Calculated properties

crystal & symmetry & system & method & remark & result & measured \\
\hline
VPtSSe$_3$ & Pm, no. 6 & - & DFT (LDA) & - & largest atomic spin magnetic moment 0.864 μB & - \\
hafnium titanium niobium nitride (Hf$_2$TiNbN$_4$) & Pmmm, no. 47 & +1% isotropic strain within the (100) plane & PET-OMat-S (machine-learned potential) & - & strain-induced change in total energy 3.244 meV atom⁻¹; ⟨σ$_∥$⟩ (tension positive) 4.634 GPa & - \\
GeHf$_2$N$_4$ & P2$_1$/m, no. 11 & - & DFT (LDA) & doubtful & conduction-band effective mass 0.46 m0 & - \\
wurtzite cadmium(II) oxide & - & +1% isotropic strain within the (11-20) plane & DFT (PBE) & - & strain-induced change in total energy 0.856 meV atom⁻¹; ⟨σ$_∥$⟩ (tension positive) 0.888 GPa & - \\
delafossite PdCoO$_2$ & - & - & DFT (r2SCAN) & doubtful & D(E) averaged from about 0.2 eV below to about 0.2 eV above E$_F$ 0.129 states/eV per atom & - \\
ZnTiO3 & Pm-3m & at 8 GPa & DFT (r2SCAN) & - & average volume per atom 11 Å3/atom & - \\
t-zirconium oxide & - & pressure: 3 GPa & DFT (PBEsol) & - & ε$_s$ 42 & ZrO2 (tetragonal, P42/nmc) at ambient pressure: static permittivity = 26 (ceramic, 298 K, at 100 kHz) \\
Cu$_3$TeS$_3$Cl & R3m, no. 160 & +0.5% isotropic strain within the (11-20) plane & DFT (PBE) & doubtful & hole effective mass (harmonic mean over directions) 0.954 m0 & - \\